Calculated properties

At the PET-MAD-S 1.6 (machine-learned potential) level, Ti substituting for Nb in TaNb2W4Mo (Pmmm) (1 in 8) shows a substitution energy of -0.22 eV.

At the r2SCAN level, a neutral silver vacancy in Cs5AgO2Te (P4/mmm, #123) (36 atoms/cell) shows a net μ_spin per cell of 1 μB and a largest single-site spin moment (m_max) of 0.310 μB.

At the PBEsol level, Ti6AlGaC (F-43m, #216) shows a N(E) within ~0.4 eV of E_F of 1.070 states/eV per atom, a spin polarisation of the electronic states near the Fermi level of -3.63 %, a largest single-site spin moment (m_max) of 0.154 μB and a ΔH_mix relative to Ti6Ga2C (Fm-3m) and Ti6Al2C (Fm-3m) of 1.313 meV atom⁻¹.

According to r²SCAN+SOC, a neutral platinum vacancy (site 1 of 2) in Ca8Pt5Au (I-4, #82) (28 atoms/cell) has a N(E) within ~0.4 eV of E_F of 0.432 states/eV per atom.

At the PBEsol level, TiAuAlGa (Pmmm, #47) shows a V/N of 15.7 Å3/atom.

According to r2SCAN, a (100)-oriented Ti2Co2Pd surface (P4/mbm, #127) (6.7 Å thick) has a WF of 3.92 eV.

According to PBEsol+SOC, Ni6CoPt (P-6m2, #187) (remark: doubtful: it includes the strain energy of another functional's geometry) has a ΔH_mix relative to Ni3Pt (P63/mmc) and Ni3Co (P63/mmc) of 10.79 meV atom⁻¹.

At the SevenNet-0 (machine-learned potential) level, Br substituting for Se in HfGeSe (P4/nmm) (1 in 16) shows a substitution energy of 0.68 eV.